With r²SCAN+U, we obtain for Mo2OF4 [Cc, monoclinic] a calculated minimum vertical gap between the valence and conduction bands of 2.99 eV. With r²SCAN+rVV10, we obtain for Gd2SnO5 [Pbam] an average volume per atom of 12.1 Å3/atom. With r²SCAN, we obtain for Ni6PdPt [Fm-3m, cubic] an average volume per atom of 11.8 Å3/atom. With HSE, we obtain for Ba2SiAs4 [I-42d] a calculated minimum vertical gap between the valence and conduction bands of 1.28 eV. With r²SCAN, we obtain for Fe2Ni2Ir [P2/m] a theoretical density of 11.66 g/cc, a decomposition energy (negative if stable) of 46 meV/atom, an atomization energy per atom of 5.26 eV/atom and a density of states at the Fermi level of 0.54 per eV per atom. Calculations on Ta6NbBi [Pm-3, cubic] with r²SCAN yield a theoretical density of 15.28 g/cc, an atomization energy per atom of 6.98 eV/atom and a density of states at the Fermi level of 0.496 per eV per atom. Calculations on the (001) surface of Hf2W7Bi [P4/mmm] with r²SCAN yield a vacuum work function of 4.21 eV. Calculations on SmAgUO5 [Pbca, orthorhombic] with r²SCAN yield an average volume per atom of 14.7 Å3/atom. With HSEsol, we obtain for Pb2SbBr [R-3m, rhombohedral] an average volume per atom of 32.4 Å3/atom. Calculations on BeMn3O4 [Pmn21, orthorhombic] with r²SCAN+U yield a site magnetic moment (max.) of 3.99 μB, a saturation magnetisation μ_0M_s of 0.00 T and a min(E_non-FM) − EFM of -150 meV per magnetic atom. Calculations on NiSi2Sb [P-3, trigonal] with r²SCAN+rVV10 yield an average volume per atom of 18.6 Å3/atom. With r²SCAN+rVV10, we obtain for CaSnP2 [I-42d, tetragonal] a ΔHf of -0.60 eV/atom.